Calculated properties

| Formula | Symmetry | System | Method | DOS near EF (about ±0.2 eV) [states/eV per atom] |
|---|---|---|---|---|
| Ca1 Li1 Sn1(11-20) surface | P-6m2, no. 187 | film thickness 4.9 Å | r2SCAN | 0.451 |